| crystal | symmetry | system | method | result |
|---|---|---|---|---|
| tetragonal Zn2MgO3 | I-4m2 | (001) in-plane biaxial strain of +2%, no out-of-plane cell relaxation | rigid-ion Morse (force field) | elastic strain energy 8.094 meV/atom; mean biaxial stress (tension positive) 5.236 GPa |
| monoclinic AlGaCaSe2S2 | P21 | (010) biaxial strain, ε = -1.6% | DFT-PBEsol | elastic strain energy 3.050 meV/atom; mean biaxial stress (tension positive) -1.375 GPa |
| 2H-CuScO2 | P63/mmc | uniaxial strain ∥ [1-100]: -2% | DFT-r2SCAN | elastic strain energy 3.001 meV/atom; axial stress under uniaxial loading (tensile positive) -3.780 GPa |
| rhombohedral PbCdF6 | R-3 | (0001) biaxial strain, ε = +3% | DFT-PBEsol | elastic strain energy 0.850 meV/atom; mean biaxial stress (tension positive) 0.277 GPa |
| rhombohedral ScRbTe2 | R-3m | uniaxial strain ∥ [1-100]: -1% | DFT-PBEsol | elastic strain energy 0.452 meV/atom; axial stress under uniaxial loading (tensile positive) -0.441 GPa |
| cubic boron arsenide | - | applied [110]–[001] shear of +1.12% | DFT-PBEsol | elastic strain energy 0.796 meV/atom; shearing stress (τ) 1.680 GPa |
| Al3GaP2As2 | Amm2 | +1.6% uniaxial strain along [100], other dimensions held | GFN1-xTB (tight binding) | elastic strain energy 2.039 meV/atom; axial stress under uniaxial loading (tensile positive) 1.828 GPa |
| tetragonal PbBa4O5 | I4 | (001) biaxial strain, ε = +2% | DFT-r2SCAN | elastic strain energy 6.544 meV/atom; mean biaxial stress (tension positive) 2.448 GPa |